{"formula": "ilmenite NaBiO3", "sg": "R-3", "xc": "optB88-vdW", "remark": "doubtful", "hole conductivity effective mass (directional harmonic mean) [m0]": 6.055}
{"formula": "InGa3P4", "sg": "P3m1", "xc": "PBEsol", "hole conductivity effective mass (directional harmonic mean) [m0]": 0.313}
{"formula": "ordered Sn1.5Ge1.5N4", "sg": "C2", "case": "ε_[100] = +0.5%, uniaxial", "xc": "RPBE", "remark": "doubtful", "hole conductivity effective mass (directional harmonic mean) [m0]": 1.552}
{"formula": "WMoS3Te", "sg": "P3m1", "case": "+1.5% biaxial strain in the (0001) plane", "xc": "PBE+D3(BJ)", "remark": "doubtful: the gap is so narrow that the bands may be inverted", "hole conductivity effective mass (directional harmonic mean) [m0]": 0.760}
{"formula": "corundum-type In2O3", "case": "biaxial ε∥ = -1.5%, (0001) plane", "xc": "PBE", "remark": "doubtful", "hole conductivity effective mass (directional harmonic mean) [m0]": 1.378}
{"formula": "LaCu2AlO4", "sg": "C2/m", "case": "at 5 GPa", "xc": "PBEsol", "remark": "doubtful", "hole conductivity effective mass (directional harmonic mean) [m0]": 2.652}
{"formula": "ScAlO3", "sg": "Pm-3m", "experiment": "ScAlO3 (perovskite, Pnma): shear modulus = 140 GPa (isotropic aggregate value)", "xc": "PBE", "hole conductivity effective mass (directional harmonic mean) [m0]": 0.649, "polycrystalline shear modulus in the Voigt-Reuss-Hill approximation [GPa]": 129.9, "Hill-averaged Young's modulus [GPa]": 320.7, "energy relative to the R-3c phase [meV per atom]": 325.3, "ν (Hill average)": 0.234}
{"formula": "Mo2W2Se7Te", "sg": "P3m1", "xc": "LDA", "hole conductivity effective mass (directional harmonic mean) [m0]": 1.197}
{"formula": "TiSi3O8", "sg": "C2", "case": "at 9 GPa", "xc": "PBE", "hole conductivity effective mass (directional harmonic mean) [m0]": 1.810}
{"formula": "cubic BaZrO3", "sg": "Pm-3m", "xc": "r2SCAN", "remark": "doubtful", "hole conductivity effective mass (directional harmonic mean) [m0]": 1.269}
{"formula": "Sc2InAlN4", "sg": "P2/m", "case": "+2.25% uniaxial strain along [001]", "xc": "LDA", "hole conductivity effective mass (directional harmonic mean) [m0]": 0.700}
{"formula": "spinel Y2CdS4", "case": "biaxially strained by +3% in the (001) plane, cell otherwise fixed", "xc": "GLLB-SC", "hole conductivity effective mass (directional harmonic mean) [m0]": 0.826}